DFT results

PBEsol predicts that a single Ru adatom on Cu(100) with Ge in a quarter of its top layer (remark: the same calculation in r2SCAN+rVV10 missed its lab check on metal adatoms; the adatom is metastable, as it's lower once it enters or rearranges the surface; functionals disagree on its spin; the added element's arrangement is assumed) has an energy change on adsorbing an isolated atom on the surface (negative if bound) of -4.693 eV.